Calculations on an isolated S adatom on the bare GaN(10-10) surface with r2SCAN+rVV10 (remark: this method missed its lab check on barriers; the search for paths was incomplete; assumes that the spin changes freely along the path) yield a hopping diffusion barrier E_hop along the lowest-barrier direction of 1.368 eV.

Calculations on Os/1T-HfS2 monolayer (single adatom) with HSE06//r2SCAN+rVV10 (remark: the same calculation in r2SCAN+rVV10 missed its lab check on barriers; assumes that the spin changes freely along the path) yield a hopping diffusion barrier E_hop along the lowest-barrier direction of 0.890 eV.

With PBEsol, we obtain for a single Ir adatom on graphene under 3% of biaxial tension (remark: the same calculation in r2SCAN+rVV10 missed its lab check on barriers) a hopping diffusion barrier E_hop along the lowest-barrier direction of 0.177 eV.

With RPBE, we obtain for a single Zn adatom on TiN(111), with a full layer of NH in the places of the next N (remark: the same calculation in r2SCAN+rVV10 missed its lab check on barriers; an idealized termination) a hopping diffusion barrier E_hop along the lowest-barrier direction of 0.000 eV.

With HSE06//r2SCAN+rVV10, we obtain for S/1T-SnS2 monolayer (single adatom) (remark: the same calculation in r2SCAN+rVV10 missed its lab check on barriers) a hopping diffusion barrier E_hop along the lowest-barrier direction of 0.856 eV.

Calculations on a single Sn adatom on monolayer MoSe2 with rev-vdW-DF2 (remark: the same calculation in r2SCAN+rVV10 missed its lab check on barriers) yield a hopping diffusion barrier E_hop along the lowest-barrier direction of 0.149 eV.

Calculations on an adsorbed Mn monomer on W(110) stretched biaxially by 1.5% with PBEsol (remark: not checked against measurements) yield a hopping diffusion barrier E_hop along the lowest-barrier direction of 0.413 eV.

Calculations on one adsorbed S atom on an Al(110) substrate with RPBE (remark: the same calculation in r2SCAN+rVV10 missed its lab check on barriers) yield a hopping diffusion barrier E_hop along the lowest-barrier direction of 0.382 eV and an activation energy for adatom hopping in the second easiest direction of 0.434 eV.

With RPBE, we obtain for one adsorbed Ir atom on an Pd(111) substrate (remark: the same calculation in r2SCAN+rVV10 missed its lab check on barriers; the slab's magnetism may be an artefact) a hopping diffusion barrier E_hop along the lowest-barrier direction of 0.108 eV.

Calculations on a single Zr adatom on monolayer WS2 with rev-vdW-DF2 (remark: the same calculation in r2SCAN+rVV10 missed its lab check on barriers; a closer site of lower spin may have been missed; the adatom is metastable, as it's lower once it enters or rearranges the surface) yield a hopping diffusion barrier E_hop along the lowest-barrier direction of 0.588 eV.

Calculations on a single nitrogen adatom on the bare NiSi(010) surface indexed in the Pnma setting with b as the smallest lattice parameter with rev-vdW-DF2 (remark: the same calculation in r2SCAN+rVV10 missed its lab check on barriers; probably depends on the cell's size; the thin slab distorts; the surface is metastable, as it has a lower form) yield a hopping diffusion barrier E_hop along the lowest-barrier direction of 1.577 eV and an activation energy for adatom hopping in the second easiest direction of 2.131 eV.

Calculations on a single adatom of W on Cu(111) with one quarter of its top-layer sites taken by Bi with r2SCAN+rVV10 (remark: not checked against measurements; the adatom is metastable, as it's lower once it enters or rearranges the surface; functionals disagree on its spin; the added element's arrangement is assumed) yield a hopping diffusion barrier E_hop along the lowest-barrier direction of 0.634 eV and an adatom–surface atom exchange barrier, Eex of 0.726 eV.